Calculated properties

Ge1 Mg1 Sr1 (Pnma), (101) surface, SrGe termination above Sr by DFT (r2SCAN) → surface energy σ 0.72 J m-2
BiZn2VO6 (P-1), (010) surface, ending in ZnO over O by DFT (r2SCAN) → surface energy σ 0.61 J m-2
Ca1 O4 Pt2 (P4_2/mmc), (100) surface, a half layer of Ca termination above PtO4 by DFT (r2SCAN) → surface energy σ 0.61 J m-2
Hf (P6/mmm), (10-10) surface, ending in Hf over Hf by DFT (r2SCAN) → surface energy σ 2.28 J m-2
Hf5 N2 (C2/c), (301) surface, Hf5 N2 termination above Hf5 N2 by DFT (r2SCAN) → surface energy σ 2.38 J m-2
P1 V2 (Pnma), (001) surface, V termination above P by DFT (r2SCAN) → surface energy σ 2.32 J m-2
Cu1 Nd1 O8 W2 (P-1), (-111) surface, O termination above O by DFT (r2SCAN) → surface energy σ 0.49 J m-2
P2Te2O9 (Cc), (010) surface, ending in O over Te by DFT (r2SCAN) → surface energy σ 0.77 J m-2
MnZr2Se4 (C2/m), (201) surface, ending in Se over Zr by DFT (r2SCAN) → surface energy σ 0.51 J m-2
MnGa3 (P42/mnm), (001) surface, ending in half a plane of Ga over half a plane of Ga and MnGa by DFT (r2SCAN) → surface energy σ 1.20 J m-2
YSc5In6 (Immm), (123) surface, ending in YSc5In6 over YSc5In6 by DFT (r2SCAN) → surface energy σ 1.06 J m-2
In1 Pb8 Rb5 (R-3m), (01-12) surface, Rb (out of RbPb) termination above Pb (out of RbPb) and Rb by DFT (r2SCAN) → surface energy σ 0.19 J m-2